formula & space group & system & theory & change in relaxation volume upon pair formation [Å3] & max. displacement of a matrix atom [angstrom] & Ag Bader charge [e] & shortest silver-copper distance [angstrom] & off-centre shift of silver relative to its lattice site [angstrom] & O Bader charge [e] \\
\hline
Cu & Fm-3m & Ag-O pair (Ag on Cu's site and interstitial O), 108-site supercell, 3.01 Å apart, sharing 3 host neighbours, O beside 6 Cu & r2SCAN & -0.7 & 0.24 & -0.14 & 2.59 & 0.01 & -1.14 \\